Pd5NiGe3 (space group Amm2) by DFT (r2SCAN) => a-axis lattice constant 3.529 Å, b 11.44 Å, c 6.487 Å, calculated density 10.25 g/cc, ⟨d_NN⟩ 2.463 Å
PbSi5C5Sn (space group P3m1, no. 156), under biaxial strain of +1.6% in the (0001) plane by rev-vdW-DF2 => a-axis lattice constant 3.170 Å, calculated density 5.176 g/cc, ⟨d_NN⟩ 2.018 Å, shortest Sn–X distance (X in the first shell) 2.257 Å, distance from tin to the furthest atom in its first coordination sphere 2.257 Å, ε_zz (z normal to the (0001) plane) -0.294 %
zinc-blende aluminium nitride, under biaxial strain of +1% in the (111) plane by DFT (PBE) => a-axis lattice constant 4.431 Å, calculated density 3.130 g/cc, ⟨d_NN⟩ 1.910 Å, shortest N–X distance (X in the first shell) 1.910 Å, distance from nitrogen to the furthest atom in its first coordination sphere 1.921 Å, ε_zz (z normal to the (111) plane) -0.341 % [lab value: unstrained AlN (wurtzite, P63mc): density = 3.3 g/cm³ (298 K); unstrained AlN (zincblende, F-43m): a = 4.37 Å]
In4S3Te3 (space group Cm), -3% biaxial strain in the (100) plane by PBE+D3(BJ) => a-axis lattice constant 19.67 Å, b 3.913 Å, c 6.808 Å, calculated density 5.998 g/cc, ⟨d_NN⟩ 2.600 Å, shortest S–X distance (X in the first shell) 2.442 Å